1. amorphous InZnO_x (In/Zn = 1/2), O atom (bonded to 2 In and 2 Zn at 1.95 to 2.61 Å), defect-free quenched configuration #6: LAK on r2SCAN geometries (remark: such values missed their lab check; a learned potential made the glass) ¹⁷O quadrupolar coupling constant C_Q 1.61 MHz